Calculated properties

## Al19Ni5Gd3 in Cmcm
r2SCAN results
average QTAIM atomic volume of Gd: 17.9 Å³
average QTAIM atomic volume of Ni: 28.0 Å³
average QTAIM atomic volume of Al: 12.7 Å³

## GaMgCa in Pnma
r2SCAN results
average QTAIM atomic volume of Ca: 16.0 Å³
average QTAIM atomic volume of Mg: 9.9 Å³
average QTAIM atomic volume of Ga: 47.3 Å³